Simulation summary

r²SCAN with HSE06 band edges run on gamma-manganese tetraphosphide, point defect H_{i} finished: acceptor ionization energy (0/−1) = 1.31 eV, charge-state transition level (0/−1) under the CBM = 0.41 eV
r²SCAN with HSE06 band edges run on Ca2O6SbSc (P2_1/c, No. 14), point defect W_{Sb} (remark: further charges may be stable) finished: charge-state transition level (+1/0) referenced to the VBM = 4.33 eV, donor ionization energy (+1/0) = 1.45 eV
DD-RSH-CAM run on orthorhombic dicalcium silicide, point defect N_{Si} finished: charge-state transition level (+1/0) referenced to the VBM = 0.10 eV, donor ionization energy (+1/0) = 0.57 eV
r²SCAN with HSE06 band edges run on Al2C3N6 (R-3c, No. 167), point defect Al_{N} (remark: further charges may be stable) finished: charge-state transition level (0/−2) referenced to the VBM = 3.26 eV, charge-state transition level (0/−2) under the CBM = 0.92 eV
DD-RSH-CAM run on AlGeS3Tl (P2_1/m, No. 11), point defect Ge_{Al} (remark: further charges may be stable) finished: charge-state transition level (+1/−1) referenced to the VBM = 0.36 eV, charge-state transition level (+1/−1) under the CBM = 0.85 eV
HSE run on rhombohedral lanthanum aluminate (R-3c, No. 167), Ca_{La}-F_{O} pair finished: charge-state transition level (+1/0) referenced to the VBM = 0.14 eV, donor ionization energy (+1/0) = 5.32 eV
HSE run on copper magnesium tin selenide (I-4, No. 82), point defect F_{Se} (remark: further charges may be stable) finished: charge-state transition level (+1/−1) referenced to the VBM = 0.70 eV, charge-state transition level (+1/−1) under the CBM = 0.27 eV
HSE run on Se3SrTe (Pnma, No. 62), point defect V_{Se}, on the 4c site with fractional coordinates (0.47, 0.25, 0.12) (remark: further charges may be stable) finished: charge-state transition level (+2/0) referenced to the VBM = 0.13 eV, charge-state transition level (+2/0) under the CBM = 0.22 eV
HSE run on Au3Bi4Y3 (I-43d, No. 220), point defect H_{i} (remark: further charges may be stable) finished: charge-state transition level (+1/−1) referenced to the VBM = 0.61 eV, charge-state transition level (+1/−1) under the CBM = 0.13 eV
r²SCAN with HSE06 band edges run on lithium metagermanate (Cmc2_1, No. 36), point defect Ge_{i} (remark: further charges may be stable) finished: charge-state transition level (+4/+2) referenced to the VBM = 1.70 eV, charge-state transition level (+4/+2) under the CBM = 3.97 eV, charge-state transition level (+2/0) under the CBM = 1.60 eV
DD-RSH-CAM run on MgSiSr (Pnma, No. 62), point defect H_{i} (remark: further charges may be stable) finished: charge-state transition level (+1/−1) referenced to the VBM = 0.03 eV, charge-state transition level (+1/−1) under the CBM = 0.24 eV
r²SCAN with HSE06 band edges run on dysprosium iodate (P2_1/c, No. 14), point defect O_{i} (remark: 4f levels left out) finished: charge-state transition level (+3/+2) referenced to the VBM = 0.12 eV
HSE run on Mg3V2O8 (R-3m), O vacancy, site 18h at 0.15 0.85 0.58 (remark: further charges may be stable) finished: charge-state transition level (+2/+1) referenced to the VBM = 2.11 eV, charge-state transition level (+2/+1) under the CBM = 2.86 eV, donor ionization energy (+1/0) = 1.53 eV
r²SCAN with HSE06 band edges run on Ba3O9W2 (R-3c, No. 167), point defect V_{W} finished: charge-state transition level (+1/0) referenced to the VBM = 1.71 eV
HSE run on arsenic triselenide (C2/m, No. 12), point defect V_{As}, Wyckoff position 4i (0.12, 0, 0.43) (remark: further charges may be stable) finished: charge-state transition level (+1/−3) referenced to the VBM = 0.55 eV, charge-state transition level (+1/−3) under the CBM = 0.46 eV
HSE run on AlPSi (P3m1, No. 156), point defect H_{i} finished: charge-state transition level (+1/−1) referenced to the VBM = 1.16 eV, charge-state transition level (+1/−1) under the CBM = 0.49 eV
r²SCAN with HSE06 band edges run on CuNbO3 (P21/c), F on O's site, site 4e at 0.25 0.62 0.01 (remark: further charges may be stable) finished: charge-state transition level (+1/0) referenced to the VBM = 1.81 eV
DD-RSH-CAM run on PZT 50/50 (I4mm, No. 107), point defect V_{O}, 2a site at (0, 0, 0.45) (remark: further charges may be stable) finished: charge-state transition level (+2/0) referenced to the VBM = 3.18 eV, charge-state transition level (+2/0) under the CBM = 0.67 eV
HSE run on Ga4Sb2SeSn (I-42m, No. 121), point defect Sb_{Se} finished: acceptor ionization energy (0/−1) = 0.02 eV, charge-state transition level (0/−1) under the CBM = 0.65 eV
r²SCAN with HSE06 band edges run on rutile hafnium oxide (P4_2/mnm, No. 136), point defect V_{Hf} (remark: further charges may be stable) finished: charge-state transition level (+1/−4) referenced to the VBM = 1.33 eV, charge-state transition level (+1/−4) under the CBM = 4.30 eV
DD-RSH-CAM run on beta-V2O5 (P21/m), F on O's site, site 2e at 0.68 0.25 0.0 (remark: further charges may be stable) finished: charge-state transition level (+1/0) referenced to the VBM = 2.00 eV, donor ionization energy (+1/0) = 1.80 eV
HSE run on diamond cubic Si (Fd-3m), Er on Si's site (remark: 4f levels left out) finished: charge-state transition level (+1/0) referenced to the VBM = 0.33 eV, donor ionization energy (+1/0) = 0.81 eV, acceptor ionization energy (0/−1) = 0.52 eV, charge-state transition level (0/−1) under the CBM = 0.62 eV; vs expt.: Si (Fd-3m): defect level below the conduction band 170 meV (for Er, donor, Er-related defect, thermal activation energy of photocurrent, junction photocurrent spectroscopy)
DD-RSH-CAM run on RuIn3 (P42/mnm), C on In's site, site 4c at 0 0.5 0 finished: charge-state transition level (+1/0) referenced to the VBM = 0.19 eV, donor ionization energy (+1/0) = 0.19 eV
r²SCAN with HSE06 band edges run on luzonite Ga0.75Al0.25As (P-43m, No. 215), point defect Mn_{Ga} finished: acceptor ionization energy (0/−1) = 0.20 eV, charge-state transition level (0/−1) under the CBM = 1.46 eV